Computed values

Task: estimate the rev-vdW-DF2 on r2SCAN+rVV10 geometries result for one Ir atom adsorbed on a freestanding 1H-MoS2 monolayer bearing one upper-surface V_S, at 2% biaxial tension (remark: the same calculation in r2SCAN+rVV10 missed its lab check).
Answer: binding energy at the global-minimum site with respect to the free atom, positive if bound 5.91 eV, ETS (through-sheet penetration, free atom = 0) -2.65 eV, energy relative to an adatom on the pristine sheet at its deepest site -2.34 eV and transition-state energy of through-layer migration, adatom on the pristine layer as reference 0.91 eV

Task: estimate the RPBE on rescaled r2SCAN geometries result for the N-N pair (interstitial N) in Al [Fm-3m] (108-site supercell, 2.55 Å apart, sharing 2 host neighbours, each N beside 4 Al) (remark: not checked against measurements; takes r2SCAN's k-mesh correction, which is too large for this functional; the interaction reaches far, so further shells and periodic images may matter).
Answer: binding energy of the complex (positive if association is favoured) -0.321 eV